At the r2SCAN level, substitutional Sb on the Si site (next to 3 Si, 5 Ta and 2 V) in Ta₄V₂Si₅ (#15) (1 out of 20) shows a lattice constant a of 9.301 Å, a lattice constant b of 16.46 Å, a lattice constant c of 4.979 Å, a mean distance from the doped site to its 10 nearest neighbours of 2.747 Å and a change in volume per atom of 1.485 %.

According to r2SCAN, MgIn₂ (#15) has a density of states within about 0.4 eV of the Fermi level of 0.376 states/eV per atom.